Computed values

crystal; system; theory; remark; initial-state chemical shift of the O 1s binding energy from its mean in the defect-free film [eV]; change in the atom's initial-state O 1s binding energy on introducing the defect [eV]
amorphous InGaZnO4 with a low mass density of 4.75 g cm⁻³; "O atom (bonded to 2 In and 2 Ga; 3.70 Å from the defect) at interstitial H (charge -1; as H on metal; nearest metals Ga at 1.5 Å, In at 3.0 Å, Ga at 3.2 Å, Ga at 3.4 Å and Ga at 3.5 Å)"; r²SCAN; "not checked against measurements; a learned potential made the glass; usually not the lowest form at this charge; without the cell's charged background, about 0.2 eV higher per unit of positive charge; with the core hole its sign may differ"; -0.52; -0.15